compound & symmetry & case & method & remark & result \\
\hline
a-HfSiO₄ & - & reaction Hf-O + NH3 → Hf-NH2 + H-O of one molecule with one Hf-O bond, one typical bond, r = 2.16 Å, θ(Hf–O–Hf) = 90°/147° to it, nearest neighbors of attacked Hf: 7 O, of leaving O: 3 Hf & r²SCAN on r²SCAN+rVV10 geometries & barely checked against measurements; a learned potential made the glass; other bonds change too; probably about 0.2 eV too low, to judge by coupled cluster on molecules; the search is unsure in glasses with a metal; the attacked bond doesn't fully break & relative TS energy ΔETS (w.r.t. the gas-phase reactant and guest-free glass) 1.50 eV \\
InGaZnO₄ (amorphous, quench rate = 3 K/ps) & - & In atom (with a share of the trapped electrons; neighbours O at 2.14, 2.19, 2.26 and 2.43 Å; nearest metal Ga at 2.67 Å; 2.54 Å from the defect) at interstitial H (charge -1; as a hydroxyl; nearest metals Ga at 2.4 Å, In at 2.5 Å, Zn at 2.6 Å, In at 2.6 Å and Ga at 3.5 Å) & HSE06 ΔSCF on r²SCAN geometries & not checked against measurements; a learned potential made the glass; metals trap two of the electrons, and in HSE06 such forms are almost never as stable as charge +1; includes a lasting rearrangement of the glass; without the cell's charged background, about 0.2 eV higher per unit of positive charge & ΔEB(In 3d) with respect to the pristine-film In average -0.15 eV \\
aqueous conversion of [CoCl5(OH)]³⁻ (octahedral, singlet) to [CoCl5(OH)]³⁻ (octahedral, quintet) & - & - & PBE0-D3(BJ)/SMD//B3LYP-D4 with no outer waters & not checked against measurements; a closed shell was kept, though an open one is lower & standard Gibbs free energy change at 25 °C -49.1 kJ mol⁻¹ \\
methylated amorphous SiO₂ with 2.8 Si-CH₃/nm² and 1.4 OH/nm² (model of SiOCH) & - & reaction O-H* + Ge2H6 → O-GeH3* + GeH4, supercell area of 1.45 nm² & ωB97M-V//r²SCAN+rVV10 & not checked against measurements; one patch of a glass that a learned potential made; the slab may have a lower form & ΔE_rxn (separated reactants → adsorbed products) -0.50 eV; ΔE_rxn (separated reactants → separated products) -0.13 eV; desorption energy of the gaseous by-product 0.37 eV \\
elemental silicon & - & (Sn_Si + Fᵢ) complex, q = -1 & r2SCAN & such values missed their lab check; one k-point can split like atoms by about 0.3 eV; the frozen core may make Si's shifts 10 to 20% too large & initial-state Si 2p core-level shift (CLS) in binding energy vs. pristine bulk, mean over 2 atoms 6.0 Å from the defect centre -0.38 eV \\
solution-phase reaction SiF(OH)₂(CH₃) + HF → CH₄ + SiF₂(OH)₂ (solvent: water) & - & in pure water, 1 M undissociated molecules, continuum solvation only & LC-ωPBE-D3(BJ)/SMD//B3LYP-D4 & checked against only a few measurements; the continuum hydrates HF too weakly & ΔG_rxn at 25 °C -116.3 kJ mol⁻¹ \\
amorphous In-Ga-Zn oxide (In:Ga:Zn = 3:2:1) & - & In atom (neighbours O at 2.11, 2.14, 2.19, 2.20, 2.21 and 2.38 Å; nearest metal Zn at 2.97 Å; 5.03 Å from the defect) at an O vacancy (charge +1; the missing O was bonded to 2 In and 2 Ga; nearest metals In at 2.1 Å, Ga at 2.3 Å, In at 2.3 Å, Ga at 2.4 Å and In at 3.0 Å) & HSE06 on r²SCAN geometries & not checked against measurements; a learned potential made the glass; it may ionize in a larger cell; this method's Ga and In couplings were 30 to 70% too small in two measured radicals; the isotropic part lacks core polarization; this form is never the stable one in HSE06 & isotropic hyperfine constant A_iso of ¹¹⁵In 215 MHz; principal hyperfine parameter Aii of ¹¹⁵In (smallest in magnitude) 214 MHz; ¹¹⁵In hyperfine interaction along the principal axis of second-strongest coupling 214 MHz; A_max(¹¹⁵In) (hyperfine principal value of largest magnitude) 218 MHz \\
CH3CH(CH3)CH3 adsorbed on Al/Rh-terminated RhAl(110) & - & - & detailed balance with unit sticking on r²SCAN+rVV10//rev-vdW-DF2 & the same calculation in rev-vdW-DF2 missed its lab check on binding energies & lg(k_des/s⁻¹) at T = 200 °C 9.7; lg(k_des/s⁻¹) at T = 300 °C 10.7; lg(k_des/s⁻¹) at T = 400 °C 11.3 \\
abstraction reaction AlCl₃ + CH₃ → AlCl₂ + CH₃Cl in the gas phase & - & - & transition-state theory with Eckart tunneling on PBE0-D3(BJ)//ωB97X-D3(BJ) & - & log10 k_HPL at 100 °C (k in cm³/molecule/s) -26.9; log10 k_HPL at 200 °C (k in cm³/molecule/s) -23.9; log10 k_HPL at 300 °C (k in cm³/molecule/s) -21.9; log10 k_HPL at 400 °C (k in cm³/molecule/s) -20.5 \\
a shorted capacitor of wurtzite Al0.67Sc0.33N (0001) between Nb(110) electrodes & - & 8 cation planes thick, ordered alloy with zigzag chains of the rarer cation, bcc Nb strained to fit the film, abrupt single-domain model, planes counted from the interface that the polarization points away from & r²SCAN+rVV10 & not checked against measurements; the electrode is strained by up to 5.1% & out-of-plane polar cation–anion displacement in cation layer 7 0.50 Å; out-of-plane polar cation–anion displacement in cation layer 8 0.50 Å \\
amorphous multicomponent oxide with In, Ga and Zn cations in a mole ratio of 2:1:3 & - & In atom (bonded to 5 O; to 6 O without the defect; 3.77 Å from the defect) at an O vacancy holding one H (charge -1; as H on metal; the missing O was bonded to 1 In and 2 Zn; nearest metals Zn at 1.9 Å, Zn at 2.2 Å, In at 2.4 Å, In at 2.8 Å and Zn at 3.1 Å) & LAK on r²SCAN geometries & such values missed their lab check, which had only other elements; a learned potential made the glass; it may ionize in a larger cell; metals trap two of the electrons, and in HSE06 such forms are almost never as stable as charge +1 & ¹¹⁵In quadrupolar coupling constant C_Q -211 MHz \\
orthorhombic platinum monosilicide & Pnma, No. 62 & Ge_Si defect & PBEsol + defect scattering theory & not checked against measurements; the crystal distorts easily, so it may depend on the cell & orientationally averaged specific residual resistivity (dilute limit) 1.41 μΩ cm per at.%; Δρ0,a/c in the dilute limit 1.48 μΩ cm per at.%; Δρ0,b/c in the dilute limit 1.26 μΩ cm per at.%; specific residual resistivity along the c axis (dilute limit) 1.49 μΩ cm per at.% \\
the gas-phase ion-pair formation e⁻ + AsH2Ph → AsH2⁻ + Ph⁺ + e⁻ & - & - & r²SCAN-D4//ωB97X-D3(BJ) & not checked against measurements & reaction threshold energy from thermochemistry at 0 K 9.95 eV \\
tetragonal dititanium nitride & P4₂/mnm, No. 136 & vacancy-mediated migration of Mn, on the Ti sublattice, in a pair with one Ti vacancy & optB86b-vdW on r²SCAN geometries & not checked against measurements; activation energies built on it missed their lab check & migration barrier within the (001) plane 2.18 eV; upper-bound activation energy for migration in three dimensions 2.30 eV; maximum saddle-point energy of the dopant-moving jumps, with the lowest dopant–vacancy pair as zero 1.97 eV \\
additional O atom in a-Ru₃₇Ta₃₇N₂₆ & - & results from individual cells averaged & r2SCAN & not checked against measurements; a learned potential made the glass & zero-point correction to the solution energy at the most stable site (from triplet O2 gas) 0.04 eV \\
gas-phase ion-pair formation e⁻ + SnHEt2 → SnHEt⁻ + C2H5⁺ + e⁻ & - & - & CCSD(T)//ωB97X-D3(BJ) & not checked against measurements & reaction threshold energy from thermochemistry at 0 K 8.64 eV \\